Calculated properties

## NaLi₂In₆ (space group Immm)
DFT-r2SCAN results
number of 5s electrons per indium atom in filled states: 1.1
DOS-weighted average of E − E_F over occupied In 5s states: -5.76 eV
number of 5p electrons per indium atom in filled states: 2.2
DOS-weighted average of E − E_F over occupied In 5p states: -2.76 eV

## CaLaPdZn (space group F4̄3m)
DFT-r2SCAN results
number of 3d electrons per zinc atom in filled states: 10
DOS-weighted average of E − E_F over occupied Zn 3d states: -7.40 eV